Calculated properties

PBEsol predicts that tetragonal LaMn2SiGeC [P4mm, No. 99] has a C13 of 84.88 GPa, a C33 of 260.7 GPa, a C44 of 115.5 GPa, a largest on-site spin moment of 0.399 μB, a Poisson's ratio (Voigt–Reuss–Hill average) of 0.222 and a polycrystalline longitudinal elastic wave velocity vl of 6.716 km/s.
PBEsol predicts that tetragonal Lu3Co2Zn [P4/mmm, No. 123] has a C13 of 61.11 GPa, a C33 of 151.4 GPa, a C44 of 51.03 GPa, a largest on-site spin moment of 0.466 μB, a Poisson's ratio (Voigt–Reuss–Hill average) of 0.267 and a polycrystalline longitudinal elastic wave velocity vl of 3.858 km/s.
rVV10 gives Co3NiAl4 [P3m1] a C13 of 92.45 GPa, a C33 of 187.4 GPa, a C44 of 40.74 GPa, a largest on-site spin moment of 1.344 μB, a Poisson's ratio (Voigt–Reuss–Hill average) of 0.338 and a polycrystalline longitudinal elastic wave velocity vl of 5.871 km/s.
HSE12s predicts that rhombohedral SrScS2 [R-3m, No. 166] has a C13 of 53.10 GPa, a C33 of 140.0 GPa, a C44 of 67.55 GPa, a Poisson's ratio (Voigt–Reuss–Hill average) of 0.228, a polycrystalline longitudinal elastic wave velocity vl of 6.245 km/s and an aggregate shear-wave velocity VS of 3.708 km/s.
r²SCAN predicts that hexagonal MoCo7 [P-6m2, No. 187] (remark: doubtful) has a C13 of 136.5 GPa, a C33 of 246.6 GPa, a C44 of 91.46 GPa, a largest on-site spin moment of 2.022 μB, a Poisson's ratio (Voigt–Reuss–Hill average) of 0.321 and a polycrystalline longitudinal elastic wave velocity vl of 5.793 km/s.
r²SCAN predicts that tetragonal PtCo2Ni9 [P4/mmm, No. 123] (at 4 GPa) has a C13 of 199.2 GPa, a C33 of 321.4 GPa, a C44 of 151.8 GPa, a largest on-site spin moment of 2.058 μB, a Poisson's ratio (Voigt–Reuss–Hill average) of 0.307 and a polycrystalline longitudinal elastic wave velocity vl of 5.914 km/s.
HSE06 gives tetragonal Fe2PtNiN [P4/mmm, No. 123] (at 10 GPa) (remark: doubtful: the cells may be in different spin or electronic states, so their differences needn't come from the stated change) a C13 of 140.5 GPa, a C33 of 431.2 GPa, a C44 of 105.9 GPa and a largest on-site spin moment of 3.224 μB.
PBEsol predicts that AlB2-type WB2 [P6/mmm] has a C13 of 270.8 GPa, a C33 of 419.1 GPa, a C44 of 151.0 GPa, a Poisson's ratio (Voigt–Reuss–Hill average) of 0.294, a polycrystalline longitudinal elastic wave velocity vl of 6.521 km/s and an aggregate shear-wave velocity VS of 3.523 km/s.
r²SCAN predicts that tetragonal TiNi2Au [P4/mmm, No. 123] has a C13 of 173.4 GPa, a C33 of 242.6 GPa, a C44 of 106.4 GPa, a Poisson's ratio (Voigt–Reuss–Hill average) of 0.352, a polycrystalline longitudinal elastic wave velocity vl of 4.985 km/s and an aggregate shear-wave velocity VS of 2.381 km/s.
r²SCAN gives trigonal CsNa2Cl3 [P-3m1, No. 164] a C13 of 16.41 GPa, a C33 of 40.93 GPa, a C44 of 17.08 GPa, a Poisson's ratio (Voigt–Reuss–Hill average) of 0.269, a polycrystalline longitudinal elastic wave velocity vl of 3.630 km/s and an aggregate shear-wave velocity VS of 2.041 km/s.
PBEsol predicts that tetragonal YCdAsO [P4/nmm, No. 129] (cell parameters taken from YZnAsO) has a C13 of 73.67 GPa, a C33 of 144.9 GPa, a C44 of 48.01 GPa, a Poisson's ratio (Voigt–Reuss–Hill average) of 0.293, a polycrystalline longitudinal elastic wave velocity vl of 5.120 km/s and an aggregate shear-wave velocity VS of 2.772 km/s.
PBEsol gives trigonal LaZrNbO6 [P-31c, No. 163] (cell parameters taken from LaTiNbO6) a C13 of 134.3 GPa, a C33 of 182.3 GPa, a C44 of 64.87 GPa, a Poisson's ratio (Voigt–Reuss–Hill average) of 0.371, a polycrystalline longitudinal elastic wave velocity vl of 6.545 km/s and an aggregate shear-wave velocity VS of 2.963 km/s.
r²SCAN gives SrPdCuZn [R3m] a C13 of 24.38 GPa, a C33 of 83.99 GPa, a C44 of 14.38 GPa, a Poisson's ratio (Voigt–Reuss–Hill average) of 0.310, a polycrystalline longitudinal elastic wave velocity vl of 3.799 km/s and an aggregate shear-wave velocity VS of 1.994 km/s.
LDA predicts that tetragonal MnFe3Co3Pt [P4mm, No. 99] (remark: not the ground state; doubtful) has a C13 of 167.1 GPa, a C33 of 368.9 GPa, a C44 of 212.9 GPa, a largest on-site spin moment of 2.346 μB, an E_MAE (easy axis > 0) of 0.257 meV per atom and a magnetocrystalline anisotropy constant K (K > 0 for an easy axis) of 3.877 MJ/m³.
HSE06 gives tetragonal HfFeIr2 [P4/mmm, No. 123] (remark: doubtful: the cell isn't fully relaxed) a C13 of 201.7 GPa, a C33 of 366.2 GPa, a C44 of 28.95 GPa, a largest on-site spin moment of 3.565 μB, a Poisson's ratio (Voigt–Reuss–Hill average) of 0.437 and a polycrystalline longitudinal elastic wave velocity vl of 4.002 km/s.
LDA gives COS [R3m] a C13 of 2.44 GPa, a C33 of 54.51 GPa, a C44 of 3.63 GPa and a Poisson's ratio (Voigt–Reuss–Hill average) of 0.293.
r²SCAN predicts that rhombohedral Al6NAs5 [R3, No. 146] has a C13 of 39.04 GPa, a C33 of 185.4 GPa, a C44 of 40.73 GPa, a Poisson's ratio (Voigt–Reuss–Hill average) of 0.259, a HV (empirical estimate) of 7.556 GPa and a polycrystalline longitudinal elastic wave velocity vl of 6.365 km/s.
SG4 gives gamma-titanium aluminide a C13 of 91.16 GPa, a C33 of 175.6 GPa, a C44 of 119.9 GPa, a Poisson's ratio (Voigt–Reuss–Hill average) of 0.252, a polycrystalline longitudinal elastic wave velocity vl of 7.394 km/s and an aggregate shear-wave velocity VS of 4.256 km/s. Measurements on TiAl (γ, P4/mmm) find a Poisson's ratio of 0.238.
PBEsol gives tetragonal Cd5CrNi2O8 [P4/mmm, No. 123] a C13 of 111.5 GPa, a C33 of 146.9 GPa, a C44 of 31.32 GPa, a largest on-site spin moment of 2.577 μB, a Poisson's ratio (Voigt–Reuss–Hill average) of 0.378 and a polycrystalline longitudinal elastic wave velocity vl of 5.132 km/s.
PBEsol gives tetragonal BaLuTe2H [P4/mmm, No. 123] a C13 of 11.49 GPa, a C33 of 83.62 GPa, a C44 of 17.01 GPa, a Poisson's ratio (Voigt–Reuss–Hill average) of 0.249, a polycrystalline longitudinal elastic wave velocity vl of 3.512 km/s and an aggregate shear-wave velocity VS of 2.031 km/s.
HISS predicts that HgAt2 [I-42d] has a C13 of 6.28 GPa, a C33 of 13.28 GPa, a C44 of 6.94 GPa, a Poisson's ratio (Voigt–Reuss–Hill average) of 0.233, a polycrystalline longitudinal elastic wave velocity vl of 1.266 km/s and an aggregate shear-wave velocity VS of 0.747 km/s.
PBEsol predicts that tetragonal Mn2FeIr2CoAl2 [P-4m2, No. 115] has a C13 of 196.2 GPa, a C33 of 296.2 GPa, a C44 of 157.8 GPa, a largest on-site spin moment of 2.826 μB, a Poisson's ratio (Voigt–Reuss–Hill average) of 0.312 and a polycrystalline longitudinal elastic wave velocity vl of 5.691 km/s.
HSE06 gives TiRh [P4/mmm] a C13 of 170.9 GPa, a C33 of 302.5 GPa, a C44 of 36.82 GPa, a Poisson's ratio (Voigt–Reuss–Hill average) of 0.385, a polycrystalline longitudinal elastic wave velocity vl of 5.774 km/s and an aggregate shear-wave velocity VS of 2.500 km/s.
r²SCAN gives tetragonal Ti2FeCo9 [P4/mmm, No. 123] (remark: doubtful) a C13 of 185.2 GPa, a C33 of 240.1 GPa, a C44 of 140.1 GPa, a largest on-site spin moment of 3.015 μB, a Poisson's ratio (Voigt–Reuss–Hill average) of 0.335 and a polycrystalline longitudinal elastic wave velocity vl of 5.985 km/s.
r²SCAN predicts that rhombohedral ordered Cd0.2Hg0.4Zn0.4Te [R3m, No. 160] has a C13 of 27.77 GPa, a C33 of 81.69 GPa, a C44 of 14.28 GPa, a Poisson's ratio (Voigt–Reuss–Hill average) of 0.328, a polycrystalline longitudinal elastic wave velocity vl of 3.163 km/s and an aggregate shear-wave velocity VS of 1.602 km/s.
PBEsol gives B3NP2 [P3m1] a C13 of 65.84 GPa, a C33 of 529.4 GPa, a C44 of 156.8 GPa, a Poisson's ratio (Voigt–Reuss–Hill average) of 0.191, a HV (empirical estimate) of 23.23 GPa and a polycrystalline longitudinal elastic wave velocity vl of 11.42 km/s.
HSE06 predicts that tetragonal ScPtAg2 [P4/mmm, No. 123] has a C13 of 91.05 GPa, a C33 of 129.6 GPa, a C44 of 23.50 GPa, a Poisson's ratio (Voigt–Reuss–Hill average) of 0.405, a polycrystalline longitudinal elastic wave velocity vl of 3.691 km/s and an aggregate shear-wave velocity VS of 1.477 km/s.
PBEsol predicts that KMg4PAs2 [P4/mmm] has a C13 of 8.31 GPa, a C33 of 42.72 GPa, a C44 of 2.33 GPa and a Poisson's ratio (Voigt–Reuss–Hill average) of 0.314.
r²SCAN gives rhombohedral Sr2CoAl [R3m, No. 160] a C13 of 9.74 GPa, a C33 of 36.31 GPa, a C44 of 4.30 GPa, a Poisson's ratio (Voigt–Reuss–Hill average) of 0.358, a polycrystalline longitudinal elastic wave velocity vl of 3.259 km/s and an aggregate shear-wave velocity VS of 1.532 km/s.
r²SCAN predicts that tetragonal VIr2Zn [P4/mmm, No. 123] has a C13 of 203.7 GPa, a C33 of 275.2 GPa, a C44 of 129.4 GPa, a Poisson's ratio (Voigt–Reuss–Hill average) of 0.322, a polycrystalline longitudinal elastic wave velocity vl of 4.912 km/s and an aggregate shear-wave velocity VS of 2.515 km/s.
PBEsol gives rhombohedral ordered Mg0.5Hg0.5S0.75Se0.25 [R3m, No. 160] a C13 of 39.39 GPa, a C33 of 86.10 GPa, a C44 of 14.01 GPa, a median optical transition energy of 4.429 eV, a Poisson's ratio (Voigt–Reuss–Hill average) of 0.369 and a polycrystalline longitudinal elastic wave velocity vl of 3.859 km/s.
vdW-DF-C09 gives BaAs [P63/mmc] a C13 of 24.32 GPa, a C33 of 53.60 GPa, a C44 of 26.70 GPa, a Poisson's ratio (Voigt–Reuss–Hill average) of 0.303, a polycrystalline longitudinal elastic wave velocity vl of 3.561 km/s and an aggregate shear-wave velocity VS of 1.895 km/s.